| crystal | space group | functional | shear modulus G [GPa] | elastic modulus (E) [GPa] |
|---|---|---|---|---|
| cubic AlTi7N8 | Fm-3m | DFT (r2SCAN) | 195 | 478 |
| cubic In32P31N | P-43m | r²SCAN+rVV10 | 34 | 88 |
| monoclinic BiSc11W12O48 | P2/m | r²SCAN+U | 98 | 254 |
| tetragonal Ta5Be2As | I4/mcm | DFT (r2SCAN) | 132 | 328 |
| VMoO2 | R-3m | DFT (r2SCAN) | 80 | 210 |
| rocksalt lutetium monotelluride | Fm-3m | DFT (PBEsol) | 21 | 58 |
| LaCo8Si5 | I4/mcm | DFT (r2SCAN) | 79 | 209 |
| hexagonal RbSrBO3 | P63/mmc | DFT (r2SCAN) | 20 | 55 |
| ScCoGe2 | Pbam | DFT (r2SCAN) | 77 | 190 |
| hexagonal ScNiSn | P-62c | DFT (r2SCAN) | 61 | 155 |
| monoclinic TiTaSe4 | P2/m | r²SCAN+rVV10 | 29 | 71 |
| tetragonal YCu2Ge2 | I4/mmm | DFT (r2SCAN) | 61 | 155 |
| tetragonal MgZr | P4/mmm | DFT (r2SCAN) | 36 | 92 |
| monoclinic Ce4OsIr | C2/c | r²SCAN+rVV10 | 20 | 52 |
| NiAs-type PtBi | P63/mmc | DFT (r2SCAN) | 32 | 88 |
| hexagonal Sc3In | - | DFT (r2SCAN) | 43 | 106 |